First-principles data

ZnThLa in Ima2, #46 | DFT (r2SCAN) | mean separation ⟨d⟩ between lanthanum and its 15 closest neighbors 3.647 Å
Ag2Ga in P-62m, Sn substituting for Ga (site 1 of 2), 1 in 9 | RPBE | average DOS within approximately ±0.4 eV of the Fermi level 0.315 states/eV per atom
wurtzite MgTe in P63mc, (10-10) surface, 16.0 Å film | DFT (LDA) | CBM depth below vacuum 3.93 eV
BiSbSeTe2, P substituting for Te (site 2 of 4) in a sheet, 1 in 8 | PBE+D3(BJ) (remark: doubtful: it includes the strain energy of another functional's geometry) | energy of substitution 1.41 eV
VHfSe4 in P2/m, #10, free-standing 2D crystal, 2 layers | PBE+D3(BJ) | magnetic moment per atom 0.19 μB/atom
AlGaHgO4 in R3m, #160 | MACE-MPA-0 (machine-learned potential) | c44 27.90 GPa
rutile rhodium(IV) oxide | optB88-vdW | cell volume per atom 10.7 Å3/atom
Heusler Zn2AuCu | r2SCAN+D3(BJ) (remark: doubtful: it includes the strain energy of another functional's geometry) | ΔHf -0.14 eV per atom